Simulation summary

Task: estimate the PBEsol result for substitutional Zr–V_Al pair diffusion along the Σ3 (111)[1-10] symmetric tilt grain boundary in CsCl-type IrAl (remark: not checked against measurements).
Answer: segregation energy referenced to the identical defect in bulk IrAl (negative values favor segregation) -0.50 eV